1. CoPt8 (I4/mmm, #139): GGA-PBEsol lowest optical phonon frequency at Γ (imaginary shown as negative) 92.66 cm⁻¹